## Cu3Al (Pnma)
DFT (r2SCAN) results
plasma frequency: 6.77 eV
r.m.s. Fermi speed: 8.47 ×10⁵ m/s
interconnect figure of merit ρλ: 9.54 ×10⁻¹⁶ Ω m²
min. plasma freq.: 6.59 eV
largest principal plasma frequency: 7.01 eV
resistivity scaling figure of merit ρλ for the best axis: 8.52 ×10⁻¹⁶ Ω m²

## AcNiGa2 (No. 65)
DFT (r2SCAN) results
plasma frequency: 3.60 eV
r.m.s. Fermi speed: 3.83 ×10⁵ m/s
interconnect figure of merit ρλ: 15.8 ×10⁻¹⁶ Ω m²
min. plasma freq.: 1.95 eV
largest principal plasma frequency: 4.19 eV
resistivity scaling figure of merit ρλ for the best axis: 11.9 ×10⁻¹⁶ Ω m²

## FeRhPt14 (No. 38)
DFT (r2SCAN) results
plasma frequency: 4.95 eV
r.m.s. Fermi speed: 3.43 ×10⁵ m/s
interconnect figure of merit ρλ: 7.95 ×10⁻¹⁶ Ω m²
min. plasma freq.: 3.83 eV
largest principal plasma frequency: 5.49 eV
resistivity scaling figure of merit ρλ for the best axis: 6.83 ×10⁻¹⁶ Ω m²

## SrPtAu11 (No. 12)
DFT (r2SCAN) results
plasma frequency: 4.87 eV
r.m.s. Fermi speed: 8.21 ×10⁵ m/s
interconnect figure of merit ρλ: 18.1 ×10⁻¹⁶ Ω m²
min. plasma freq.: 3.84 eV
largest principal plasma frequency: 5.38 eV
resistivity scaling figure of merit ρλ for the best axis: 15.2 ×10⁻¹⁶ Ω m²

## Ti4AlCN2 (P63/mmc)
DFT (r2SCAN) results
plasma frequency: 2.09 eV
r.m.s. Fermi speed: 2.13 ×10⁵ m/s
interconnect figure of merit ρλ: 25.8 ×10⁻¹⁶ Ω m²
min. plasma freq.: 1.73 eV
largest principal plasma frequency: 2.26 eV
resistivity scaling figure of merit ρλ for the best axis: 22.3 ×10⁻¹⁶ Ω m²

## Pt2Sn3 (No. 194)
DFT (r2SCAN) results
plasma frequency: 5.68 eV
r.m.s. Fermi speed: 9.46 ×10⁵ m/s
interconnect figure of merit ρλ: 14.9 ×10⁻¹⁶ Ω m²
min. plasma freq.: 4.17 eV
largest principal plasma frequency: 6.30 eV
resistivity scaling figure of merit ρλ for the best axis: 12.0 ×10⁻¹⁶ Ω m²

## BaCu2Al5 (No. 71)
DFT (r2SCAN) results
plasma frequency: 4.66 eV
r.m.s. Fermi speed: 8.00 ×10⁵ m/s
interconnect figure of merit ρλ: 19.0 ×10⁻¹⁶ Ω m²
min. plasma freq.: 4.00 eV
largest principal plasma frequency: 5.60 eV
resistivity scaling figure of merit ρλ for the best axis: 14.0 ×10⁻¹⁶ Ω m²

## Ca6Au2Ga (No. 69)
DFT (r2SCAN) results
plasma frequency: 2.98 eV
r.m.s. Fermi speed: 4.43 ×10⁵ m/s
interconnect figure of merit ρλ: 26.9 ×10⁻¹⁶ Ω m²
min. plasma freq.: 2.22 eV
largest principal plasma frequency: 3.96 eV
resistivity scaling figure of merit ρλ for the best axis: 17.1 ×10⁻¹⁶ Ω m²

## HoZn3 (No. 62)
DFT (r2SCAN) results
plasma frequency: 3.81 eV
r.m.s. Fermi speed: 4.94 ×10⁵ m/s
interconnect figure of merit ρλ: 17.6 ×10⁻¹⁶ Ω m²
min. plasma freq.: 3.25 eV
largest principal plasma frequency: 4.31 eV
resistivity scaling figure of merit ρλ for the best axis: 13.7 ×10⁻¹⁶ Ω m²

## ZrFeSi (No. 62)
DFT (r2SCAN) results
plasma frequency: 1.57 eV
r.m.s. Fermi speed: 2.53 ×10⁵ m/s
interconnect figure of merit ρλ: 54.6 ×10⁻¹⁶ Ω m²
min. plasma freq.: 1.46 eV
largest principal plasma frequency: 1.70 eV
resistivity scaling figure of merit ρλ for the best axis: 48.0 ×10⁻¹⁶ Ω m²

## Ti3Si (No. 194)
DFT (r2SCAN) results
plasma frequency: 2.83 eV
r.m.s. Fermi speed: 2.37 ×10⁵ m/s
interconnect figure of merit ρλ: 15.9 ×10⁻¹⁶ Ω m²
min. plasma freq.: 2.51 eV
largest principal plasma frequency: 3.38 eV
resistivity scaling figure of merit ρλ for the best axis: 11.7 ×10⁻¹⁶ Ω m²

## IrPd3Ga4 (No. 146)
DFT (r2SCAN) results
plasma frequency: 4.14 eV
r.m.s. Fermi speed: 5.00 ×10⁵ m/s
interconnect figure of merit ρλ: 14.9 ×10⁻¹⁶ Ω m²
min. plasma freq.: 3.70 eV
largest principal plasma frequency: 4.91 eV
resistivity scaling figure of merit ρλ for the best axis: 11.2 ×10⁻¹⁶ Ω m²

## Ho2Ni2In (No. 65)
DFT (r2SCAN) results
plasma frequency: 4.49 eV
r.m.s. Fermi speed: 5.54 ×10⁵ m/s
interconnect figure of merit ρλ: 14.2 ×10⁻¹⁶ Ω m²
min. plasma freq.: 2.83 eV
largest principal plasma frequency: 5.33 eV
resistivity scaling figure of merit ρλ for the best axis: 10.1 ×10⁻¹⁶ Ω m²

## BaCaLa2In4 (No. 166)
DFT (r2SCAN) results
plasma frequency: 3.33 eV
r.m.s. Fermi speed: 4.72 ×10⁵ m/s
interconnect figure of merit ρλ: 22.9 ×10⁻¹⁶ Ω m²
min. plasma freq.: 3.17 eV
largest principal plasma frequency: 3.41 eV
resistivity scaling figure of merit ρλ for the best axis: 22.3 ×10⁻¹⁶ Ω m²

## FeAu2 (I4/mmm)
DFT (r2SCAN) results
plasma frequency: 5.44 eV
r.m.s. Fermi speed: 5.69 ×10⁵ m/s
interconnect figure of merit ρλ: 10.4 ×10⁻¹⁶ Ω m²
min. plasma freq.: 3.98 eV
largest principal plasma frequency: 6.04 eV
resistivity scaling figure of merit ρλ for the best axis: 8.33 ×10⁻¹⁶ Ω m²

## In12Ga6Ge (No. 148)
DFT (r2SCAN) results
plasma frequency: 5.06 eV
r.m.s. Fermi speed: 7.81 ×10⁵ m/s
interconnect figure of merit ρλ: 16.0 ×10⁻¹⁶ Ω m²
min. plasma freq.: 4.86 eV
largest principal plasma frequency: 5.45 eV
resistivity scaling figure of merit ρλ for the best axis: 14.4 ×10⁻¹⁶ Ω m²

## V3Cu2 (No. 139)
DFT (r2SCAN) results
plasma frequency: 3.23 eV
r.m.s. Fermi speed: 2.82 ×10⁵ m/s
interconnect figure of merit ρλ: 14.1 ×10⁻¹⁶ Ω m²
min. plasma freq.: 2.63 eV
largest principal plasma frequency: 3.49 eV
resistivity scaling figure of merit ρλ for the best axis: 11.8 ×10⁻¹⁶ Ω m²

## CaGaSn2 (No. 139)
DFT (r2SCAN) results
plasma frequency: 6.91 eV
r.m.s. Fermi speed: 10.4 ×10⁵ m/s
interconnect figure of merit ρλ: 11.1 ×10⁻¹⁶ Ω m²
min. plasma freq.: 6.32 eV
largest principal plasma frequency: 7.19 eV
resistivity scaling figure of merit ρλ for the best axis: 10.5 ×10⁻¹⁶ Ω m²

## B2 ScMg (No. 221)
DFT (r2SCAN) results
plasma frequency: 4.07 eV
r.m.s. Fermi speed: 3.79 ×10⁵ m/s
interconnect figure of merit ρλ: 12.9 ×10⁻¹⁶ Ω m²

## Ti3Cr2Ge3 (P63/mcm)
DFT (r2SCAN) results
plasma frequency: 1.68 eV
r.m.s. Fermi speed: 1.27 ×10⁵ m/s
interconnect figure of merit ρλ: 25.2 ×10⁻¹⁶ Ω m²
min. plasma freq.: 1.34 eV
largest principal plasma frequency: 2.22 eV
resistivity scaling figure of merit ρλ for the best axis: 15.8 ×10⁻¹⁶ Ω m²

## EuCu4Ga (No. 65)
DFT (r2SCAN) results
plasma frequency: 4.93 eV
r.m.s. Fermi speed: 5.04 ×10⁵ m/s
interconnect figure of merit ρλ: 10.9 ×10⁻¹⁶ Ω m²
min. plasma freq.: 3.94 eV
largest principal plasma frequency: 5.75 eV
resistivity scaling figure of merit ρλ for the best axis: 8.46 ×10⁻¹⁶ Ω m²

## YZr3N4 (No. 221)
DFT (r2SCAN) results
plasma frequency: 7.27 eV
r.m.s. Fermi speed: 9.61 ×10⁵ m/s
interconnect figure of merit ρλ: 9.04 ×10⁻¹⁶ Ω m²

## LaMg8 (I4/mmm)
DFT (r2SCAN) results
plasma frequency: 4.08 eV
r.m.s. Fermi speed: 7.47 ×10⁵ m/s
interconnect figure of merit ρλ: 24.2 ×10⁻¹⁶ Ω m²
min. plasma freq.: 3.48 eV
largest principal plasma frequency: 5.08 eV
resistivity scaling figure of merit ρλ for the best axis: 15.5 ×10⁻¹⁶ Ω m²

## AuNbS2 (No. 187)
DFT (r2SCAN) results
plasma frequency: 0.72 eV
r.m.s. Fermi speed: 2.70 ×10⁵ m/s
interconnect figure of merit ρλ: 271 ×10⁻¹⁶ Ω m²
min. plasma freq.: 0.69 eV
largest principal plasma frequency: 0.76 eV
resistivity scaling figure of merit ρλ for the best axis: 269 ×10⁻¹⁶ Ω m²